{"compound": "La2MgCu2", "space_group": "P4/mbm", "method": "DFT-PBE", "magnetic moment [μB/atom]": 0.00}
{"compound": "Ba3ZnON2", "space_group": "P4/mmm", "method": "hybrid DFT (HSE06)", "magnetic moment [μB/atom]": 0.00}
{"compound": "LiLu2O3(OH)", "space_group": "Pm", "method": "PBE0", "magnetic moment [μB/atom]": 0.00}
{"compound": "YbO", "space_group": "Fm-3m", "method": "DFT-PBE", "magnetic moment [μB/atom]": 0.00}
{"compound": "Ba2SiS4", "space_group": "Pnma", "method": "r²SCAN+rVV10", "magnetic moment [μB/atom]": 0.00}
{"compound": "AuCrTe2", "space_group": "R-3m", "method": "DFT (r2SCAN)", "magnetic moment [μB/atom]": 0.00}
{"compound": "Na2CdGeO4", "space_group": "I-42m", "method": "DFT (r2SCAN)", "magnetic moment [μB/atom]": 0.00}
{"compound": "BiSe", "space_group": "I-4", "method": "r²SCAN+rVV10", "magnetic moment [μB/atom]": 0.00}
{"compound": "LaOsI", "space_group": "P-3m1", "method": "vdW-DF-cx", "magnetic moment [μB/atom]": 0.00}
{"compound": "Sc2PtCu", "space_group": "Fm-3m", "method": "DFT-PBE", "magnetic moment [μB/atom]": 0.00}
{"compound": "Cu3Al", "space_group": "I4/mmm", "method": "DFT (r2SCAN)", "magnetic moment [μB/atom]": 0.00}
{"compound": "Ti2FeCu2", "space_group": "I4/mmm", "method": "DFT-PBEsol", "remark": "the magnetic order is undecided", "magnetic moment [μB/atom]": 0.06}
{"compound": "LiCo2Sb3As3", "space_group": "R-3", "method": "DFT-PBE", "magnetic moment [μB/atom]": 0.00}
{"compound": "Ac4S3F2", "space_group": "R-3m", "method": "r²SCAN+rVV10", "magnetic moment [μB/atom]": 0.06}
{"compound": "LaNiAl3", "space_group": "I4mm", "method": "DFT (r2SCAN)", "magnetic moment [μB/atom]": 0.00}
{"compound": "Sc2MgBe", "space_group": "Fm-3m", "method": "DFT (r2SCAN)", "magnetic moment [μB/atom]": 0.00}